Q: What does r2SCAN+rVV10//rev-vdW-DF2 give for the reaction Al(CH3CH(CH2)CH3)2(acac)* → Al(CH3CH(CH2)CH3)(acac)* + CH3CH(CH2)CH3* on Al/Ir-terminated IrAl(110) (acac: acetylacetonate) (remark: this method puts whole depositions too far uphill)?
A: The reaction energy (each species adsorbed separately) is -1.14 eV.

Q: What does RPBE//rev-vdW-DF2 give for the reaction SiF2I2* → SiFI2* + F* on Co/Si-terminated CoSi(100) (remark: not checked against measurements)?
A: The reaction energy (each species adsorbed separately) is -0.93 eV.

Q: What does r2SCAN+rVV10//rev-vdW-DF2 give for IrH(PF3)2_ad → Ir(PF3)2_ad + H_ad on IrSi (011) (Si-terminated, axes b < a < c) (remark: this method puts whole depositions too far uphill)?
A: The reaction energy (each species adsorbed separately) is -0.07 eV.

Task: estimate the r2SCAN+rVV10//rev-vdW-DF2 result for the dissociation of adsorbed MoO(OH)Cl2 into adsorbed MoOCl2 and OH on Si-terminated hexagonal MoSi2(10-11) (remark: this method puts whole depositions too far uphill).
Answer: reaction energy (each species adsorbed separately) -0.89 eV

Task: estimate the r2SCAN+rVV10//rev-vdW-DF2 result for the reaction Pt(MeCp)(CH3)3* → Pt(MeCp)(CH2)(CH3)2* + H* on Pt(111) (remark: this method puts whole depositions too far uphill).
Answer: reaction energy (each species adsorbed separately) -1.83 eV

Q: What does r2SCAN+rVV10//rev-vdW-DF2 give for the reaction of Si3H8* with Br* to form SiH3SiH2SiH2* and HBr* on Si-terminated C49-TiSi2(021) (cell with a < c < b) (remark: not checked against measurements; an adsorbate has partly split)?
A: The reaction energy (each species adsorbed separately) is 1.13 eV.

Task: estimate the rev-vdW-DF2 result for the reaction CHOH* → CH* + OH* on Si-terminated NbSi2(10-12) (remark: not checked against measurements; the surface itself rearranges).
Answer: reaction energy (each species adsorbed separately) -1.91 eV

Q: What does RPBE//rev-vdW-DF2 give for CH3CHC(ads) → CH2CHC(ads) + H(ads) on Al-terminated RuAl(100) (remark: not checked against measurements)?
A: The reaction energy (each species adsorbed separately) is 0.00 eV.

Q: What does rev-vdW-DF2 give for Ir(CH2CHCH2)(CH2CHCH)* dissociation into Ir(CH2CHCH2)* and CH2CHCH* on Ir(211) (remark: this method puts whole depositions too far uphill)?
A: The reaction energy (each species adsorbed separately) is -0.39 eV.

Q: What does r2SCAN+rVV10//rev-vdW-DF2 give for the elementary step CoHCl* + H* → CoCl* + H2* on Al/Co-terminated CoAl(110) (remark: this method puts whole depositions too far uphill; the energy of spin polarization is rev-vdW-DF2's; the program warned about an electronic state; the slab's lower magnetic state isn't used)?
A: The reaction energy (each species adsorbed separately) is 1.30 eV.

Q: What does r2SCAN+rVV10//rev-vdW-DF2 give for CH3C(C)CH2(ads) → CH3C(C)CH(ads) + H(ads) on Al-terminated Al3Ti(110) (remark: not checked against measurements)?
A: The reaction energy (each species adsorbed separately) is 0.07 eV.

Task: estimate the rev-vdW-DF2 result for CH3C(O)CHC(CH2)O* dissociation to CH2C(O)CHC(CH2)O* + H* at the (0001) surface of cobalt (remark: not checked against measurements).
Answer: reaction energy (each species adsorbed separately) -0.13 eV

Q: What does rev-vdW-DF2 give for the reaction Co(Cp)* → Co* + (Cp)* on Co/Si-terminated CoSi2(110) (remark: this method puts whole depositions too far uphill)?
A: The reaction energy (each species adsorbed separately) is -0.43 eV.

Q: What does r2SCAN+rVV10//rev-vdW-DF2 give for the reaction Al(dmap)Cl2* → AlCl2* + dmap* on Al/Ni-terminated NiAl(110) (dmap: 1-dimethylamino-2-propoxide) (remark: this method puts whole depositions too far uphill; an adsorbate has partly split)?
A: The reaction energy (each species adsorbed separately) is 0.81 eV.

Task: estimate the ωB97M-V//r2SCAN+rVV10 result for the reaction Ga(CH3)3(g) → Ga(CH3)2* + CH3* (dissociative adsorption; Ga(CH3)2 goes to the As atom and CH3 to the Ga atom) at two bonded surface atoms (bare Ga and bare As) on clean GaAs(110) (1.35 nm² cell) (remark: not checked against measurements).
Answer: reaction energy (from the separated reactants to the product) -1.48 eV

Q: What does r2SCAN+rVV10 give for the etch step (*Si)SiBr3 + *Si-Br → *Si-*Si + SiBr4(g), where the two that stay were already bonded before the step (SiBr4 leaving, with a neighbour's Br; once the site has reacted with 2 HBr) on Si(100)-(2×1), with one Br on each dimer atom (1.18 nm² cell) (remark: this method missed its lab check on desorption; includes the strain of a crowded layer)?
A: The reaction energy (to the separated products) is 0.54 eV and the desorption energy of the gaseous product is 0.56 eV.